Computed values

DFT-HSE06 run on monoclinic HfO2(001) on amorphous SiO2, Hf atom (bonded to 6 O at 1.91 to 2.20 Å; 6.0 Å from the defect's centre; 1.7 Å into the monoclinic HfO2 from the interface) at interstitial H (charge -1; 4.2 Å into the monoclinic HfO2 from the interface) in a stack (remark: one small model of the interface) finished: q_Hf (IAO, ground state) = 1.50 e
HSE06 on HSE06+D3(BJ) geometries run on amorphous HfO2/monolayer MoS2 stack, Hf atom (bonded to 6 O at 1.95 to 2.69 Å; 2.5 Å from the defect's centre; 2.5 Å into the amorphous HfO2 from the interface) at an O vacancy (charge +2; 1.1 Å into the amorphous HfO2 from the interface) in a stack (remark: one small model of the interface; the defect has rebonded away from its first site) finished: q_Hf (IAO, ground state) = 1.52 e
DFT-HSE06 run on bilayer of a-HfO2 on top of a-InGaZnO4, Hf atom (bonded to 6 O at 1.96 to 2.41 Å; 2.8 Å from the defect's centre; 4.6 Å into the amorphous HfO2 from the interface) at interstitial H (charge +1; 3.3 Å into the amorphous HfO2 from the interface) in a stack (remark: one small model of the interface) finished: q_Hf (IAO, ground state) = 1.55 e